Calculated properties

We ran r2SCAN on the (001) surface of AgTaO3 (C2/m) and found that its valence band maximum below the vacuum level is 5.85 eV.
When W8TcSi (Pmma) (element: Si) is calculated with r2SCAN, the surface energy of the most stable facet and termination is 2.14 J m⁻², the work function of the most stable termination of the lowest-energy surface is 4.80 eV and the Si fraction of the lowest-energy surface in top view is 39 %.
When RaCa7W8O32 (C2) is calculated with r2SCANh, the ΔHf is -2.83 eV per atom.
We ran r2SCAN on Chevrel-phase CuMo₃S₄ (P1̄) and found that its bulk modulus B0 is 92 GPa.
We ran DD-RSH-CAM with spin-orbit coupling on CsNO₂ (P3₁21) and found that its computed E_gap is 7.70 eV.
We ran r2SCAN on MgZn2-type Mo₂Ni₃Si and found that its shear elastic modulus is 141 GPa and its Young modulus is 359 GPa.
When BeO₉Si₄ (C2) is calculated with HSEsol, the ΔHf is -2.96 eV per atom.
When NaSiTe₂ (P4̄2₁c) is calculated with r2SCAN+rVV10, the average surface energy γ_avg of the Wulff particle is 0.21 J m⁻², the area fraction of the dominant facet family in the Wulff shape is 61 %, the degree of flatness of the equilibrium particle shape is 1, the elongation of the crystal's equilibrium form is 1.56, the Wulff crystal sphericity is 0.88 and the formation energy of a 5 nm nanoparticle is -0.399 eV per atom.
When Nb₂Sc₃Si₃ (P6₃/mcm) is calculated with PBEsol, the crystallographic density Dx is 4.81 g/cm3, the energy relative to competing phases is -16 meV atom⁻¹ and the total DOS at the Fermi energy is 0.51 per eV per atom.
We ran r2SCAN on WNi6Sb (P-3m1) and found that its bulk modulus B0 is 211 GPa.
We ran r2SCAN on Cu₃N₁₂Zr₈ (R3̄m) and found that its V/N is 13.8 Å^3/atom.
We ran HSE06 on AlCuMgS₃Se₂Zn₂ (C222₁) and found that its computed E_gap is 2.76 eV.
When Hf3ZrSi4O16 (P-4m2) is calculated with r2SCAN, the magnetic moment is 0.00 μ_B/atom.
When Cr₈GaTe₁₆ (P3m1) is calculated with r2SCAN+rVV10, the V/N is 26.8 Å^3/atom.
We ran r2SCAN+rVV10 on MoAs23Te12Se24 (Pm) and found that its crystallographic density Dx is 5.59 g/cm3, its energy relative to competing phases is 21 meV atom⁻¹, its cohesive energy (E_coh) is 2.96 eV per atom and its total DOS at the Fermi energy is 0.00 per eV per atom.
We ran r2SCAN on BaIr₂Zn₃ (P6/mmm) and found that its ΔHf is -0.22 eV per atom.